First-principles data

a free-standing (011) film of 5 cation layers cut from polar orthorhombic (Pmn21) HfO2, indexed on a 3.4 × 5.1 × 3.8 Å cell, with 4 H2O taken up on each face per 43 Å² cell, faces named by its polarization as cut by one-shot HSE06 on r2SCAN+rVV10 orbitals and geometries (remark: not checked against measurements; the film left that phase as it relaxed, and what it became depends on the search; some molecules are loosely bound and turn easily; sensitive to the arrangement of H; the k-mesh can miss a band edge) -> surface ionization energy at the positive end of the polarization 7.03 eV, ionization energy (IE) at the face with negative polarization charge 6.13 eV, depth of the conduction band minimum below the vacuum level of the positive polar face 1.54 eV, EA (negative polar face) 0.64 eV, calculated energy gap (counting any surface states) 5.49 eV
substrate-free ZrO2 film 5 cation layers thick, cut parallel to the (111) plane of the monoclinic P21/c crystal, with 2 × (O replaced by NH) on each face per 49 Å² cell by r2SCAN+rVV10 (remark: the same calculation in HSE06 missed its lab check; sensitive to the arrangement of H; the k-mesh can miss a band edge) -> E_vac − E_VBM(bulk) averaged over both surfaces 6.29 eV
unsupported (011) nanosheet comprising 6 cationic layers of orthorhombic Pca21-Hf0.5Zr0.5O2, polar axis c, Hf and Zr in alternate planes, bare by HSE06 on r2SCAN+rVV10 geometries (remark: not checked against measurements; it may have no barrier to the lower form; only metastable; the k-mesh can miss a band edge) -> surface ionization energy at the positive end of the polarization 6.31 eV, ionization energy (IE) at the face with negative polarization charge 7.07 eV, depth of the conduction band minimum below the vacuum level of the positive polar face 1.89 eV, EA (negative polar face) 2.64 eV, calculated energy gap (counting any surface states) 4.43 eV